rutile TiO2 supercell (8 formula units) containing 1 oxygen vacancy and 1 Mg substituting for Ti, most stable configuration found, (101)-oriented film pseudomorphic on SnO2, P1 symmetry, axes of the ideal rutile cell by DFT (LDA) (remark: the same calculation in PBEsol on the r2SCAN+rVV10 structure missed its lab check; for one orientation of the dopants) → a-axis high-frequency permittivity ε_∞ 5.76, ε_∞ along b 5.72, ε_∞ (E ∥ c) 6.74
layered Ruddlesden-Popper perovskite Sr5Ti4O13, (001) film clamped to the lattice of SrVO3, space group Ccce, the ideal Ruddlesden-Popper cell's axes a ≤ b by DFT-PBEsol (remark: the same calculation in PBEsol on the r2SCAN+rVV10 structure missed its lab check) → a-axis high-frequency permittivity ε_∞ 5.91, ε_∞ along b 5.91, ε_∞ (E ∥ c) 5.61
rutile TiO2, epitaxial (001) film fully strained on a WO2 substrate, I-4 phase, parent rutile axes a ≤ b by DFT (LDA) (remark: the same calculation in PBEsol on the r2SCAN+rVV10 structure missed its lab check) → a-axis high-frequency permittivity ε_∞ 5.72, ε_∞ along b 5.72, ε_∞ (E ∥ c) 7.81
superlattice built from repeated rutile TiO2/ZrO2 (001) bilayers, 7 and 1 cation planes in turn, stress-free, space group Pmna, the ideal rutile cell's axes a ≤ b by DFT-PBEsol (remark: the same calculation in PBEsol on the r2SCAN+rVV10 structure missed its lab check) → a-axis high-frequency permittivity ε_∞ 6.72, ε_∞ along b 6.72, ε_∞ (E ∥ c) 8.04
anatase TiO2, (100) film at -3% biaxial strain, space group Imma, the ideal anatase cell's axes by DFT-PBEsol (remark: the same calculation in PBEsol on the r2SCAN+rVV10 structure missed its lab check; its symmetry isn't settled) → a-axis high-frequency permittivity ε_∞ 6.54, ε_∞ along b 7.12, ε_∞ (E ∥ c) 6.13
MgO in the rock-salt structure, stress-free, space group Fm-3m, pseudocubic axes a ≤ b ≤ c by r2SCAN+rVV10 (remark: not checked against measurements; from finite fields, so perhaps 2-3% low) → a-axis high-frequency permittivity ε_∞ 2.91, ε_∞ along b 2.91, ε_∞ (E ∥ c) 2.91
anatase-type TiO2 containing 1 interstitial H and 1 Ti-site Bi for every 8 formula units, lowest in energy of the arrangements tried, cell shape and volume relaxed, space group P1, parent anatase cell axes with a ≤ b by DFT (LDA) (remark: the same calculation in PBEsol on the r2SCAN+rVV10 structure missed its lab check) → a-axis high-frequency permittivity ε_∞ 6.78, ε_∞ along b 6.34, ε_∞ (E ∥ c) 6.31
Te-substituted anatase TiO2 (3 Te on Ti sites per 8 formula units), P1, one SQS, σ_ij = 0, ideal anatase frame with a ≤ b by DFT (LDA) (remark: the same calculation in PBEsol on the r2SCAN+rVV10 structure missed its lab check; the anatase cell is partly reconstructed) → a-axis high-frequency permittivity ε_∞ 6.41, ε_∞ along b 6.20, ε_∞ (E ∥ c) 6.47
Be-alloyed rock-salt MgO containing 2 Be in place of Mg per 16 formula units, one quasi-random cell, (111) film at 0% biaxial strain, space group Cm, pseudocubic axes a ≤ b ≤ c by DFT (LDA) (remark: the same calculation in PBEsol on the r2SCAN+rVV10 structure missed its lab check) → a-axis high-frequency permittivity ε_∞ 3.14, ε_∞ along b 3.14, ε_∞ (E ∥ c) 3.16
Y-substituted perovskite CaTiO3 (1 Y_Ti + 1 H_i per 8 f.u.), lowest-energy configuration found, zero stress, space group P1, pseudocubic axes with a ≤ b ≤ c by DFT-PBEsol (remark: the same calculation in PBEsol on the r2SCAN+rVV10 structure missed its lab check) → a-axis high-frequency permittivity ε_∞ 5.48, ε_∞ along b 5.38, ε_∞ (E ∥ c) 5.30
Ca-substituted perovskite SrZrO3 (6 Ca on Sr sites per 8 formula units), stress-free crystal modeled by one SQS with P21/m symmetry, pseudocubic lattice constants a ≤ b ≤ c by PBEsol on r2SCAN+rVV10 geometries (remark: this method missed its lab check) → a-axis high-frequency permittivity ε_∞ 4.64, ε_∞ along b 4.69, ε_∞ (E ∥ c) 4.72
rutile TiO2 supercell (8 formula units) containing 1 oxygen vacancy and 2 Y substituting for Ti, lowest-energy configuration found, (110) film epitaxially strained to RuO2, space group Cm, axes of the ideal rutile cell with a ≤ b by DFT (LDA) (remark: the same calculation in PBEsol on the r2SCAN+rVV10 structure missed its lab check; the rutile cell is partly reconstructed; for one orientation of the dopants) → a-axis high-frequency permittivity ε_∞ 5.37, ε_∞ along b 5.68, ε_∞ (E ∥ c) 6.06